Calculated properties

## Si-I, Ge interstitial (Ge_i), charge +1, spin 1/2, about C3v symmetry, nucleus: Si with 4 Si at 2.34 to 2.49 Å and 1 Ge at 2.46 Å, 2.46 Å from the atom with the most spin, mean of 3 alike
r²SCAN on HSE06 geometries results
remark: this charge is never the stable one; probably depends on the cell's size; the isotropic part lacks core polarization
isotropic hyperfine constant a(²⁹Si): -32.4 MHz
anisotropic ²⁹Si hyperfine constant b (A∥ = a + 2b): -2.26 MHz